DFT results

- trigonal Cs₂CoS₂F in P3̄m1, no. 164, neutral cobalt self-interstitial (Coᵢ), cell size N_atoms = 24: DFT (PBEsol) total spin magnetic moment of the cell 1.054 μB, largest local spin magnetic moment μ_spin 0.468 μB
- orthorhombic ordered Ga₀.₁₂₅Al₀.₈₇₅N in Amm2, no. 38, neutral aluminum monovacancy (V_Al) (site 1 of 5), cell size N_atoms = 48: HSE06 hybrid DFT (remark: doubtful) total spin magnetic moment of the cell 1 μB
- beta-SO₃, substitutional platinum impurity at the sulfur site (Pt_S), 12.5% Pt-doped: DFT (PBEsol) total spin magnetic moment of the cell 2 μB, largest local spin magnetic moment μ_spin 0.615 μB
- orthorhombic Cd₃Hg₂S₄Te in Imm2, no. 44, neutral tellurium-on-mercury antisite (Te_Hg) (next to 4 S), cell size N_atoms = 30: DFT-LDA (remark: doubtful: the moment doesn't fit the electron count, so bands are partly filled on this k-mesh) total spin magnetic moment of the cell 1.684 μB, largest local spin magnetic moment μ_spin 0.849 μB
- cubic SrSiO₃ in Pm3̄m, no. 221, substitutional erbium impurity at the strontium site (Er_Sr), 25% Er-doped: optB88-vdW+U (remark: doubtful) total spin magnetic moment of the cell 2.583 μB, largest local spin magnetic moment μ_spin 2.550 μB
- wolframite-type NiMoO₄, substitutional lutetium impurity at the molybdenum site (Lu_Mo), site fraction 1/8: optPBE-vdW (remark: not the ground state) total spin magnetic moment of the cell 13 μB, largest local spin magnetic moment μ_spin 1.456 μB
- monoclinic CdHg₂SeTe₂ in C2, no. 5, substitutional silver impurity at the mercury site (Ag_Hg) (next to 2 Se and 2 Te), site fraction 1/10: DFT (PBEsol) (remark: doubtful) total spin magnetic moment of the cell 0.258 μB, largest local spin magnetic moment μ_spin 0.021 μB
- monoclinic HfO₂ in P2₁/c, no. 14, substitutional bromine impurity at the oxygen site (Br_O) (3-fold site), site fraction 1/16: SCAN+rVV10 total spin magnetic moment of the cell 1 μB, largest local spin magnetic moment μ_spin 0.331 μB